Simulation summary

Q: What does r2SCAN give for N on Si's site at the coherent twin boundary on (111) in SiC (space group F-43m) (a rotation twin, charge +1)?
A: The QTAIM charge of N in the site adjacent to the fault plane is -0.61 e, the nearest-neighbour distance of N at the site closest to the fault plane is 1.682 Å, the Q_Bader(N), far from the fault is -0.61 e and the distance between N and its closest neighboring atom, far from the fault is 1.679 Å.

Q: What does dielectric-dependent r²SCAN hybrid on r²SCAN geometries give for the 60° perfect dislocation in gallium arsenide (space group F-43m, no. 216) (Burgers vector 1/2⟨110⟩, line along ⟨110⟩, glide plane (111), core structure: Ga core: glide set, with a 5/7 ring and a single period; As core: glide set, with a 5/7 ring and its core atoms paired along the line, dipole array with cores 20 Å apart) (remark: the same calculation in HSE06 missed its lab check)?
A: The HOMO position above bulk E_v, both cores considered, bulk bandgap 1.37 eV is 0.34 eV and the energy of the lowest empty state with respect to the top of the bulk valence band, taken over both cores, at a bulk energy gap of 1.37 eV is 1.06 eV.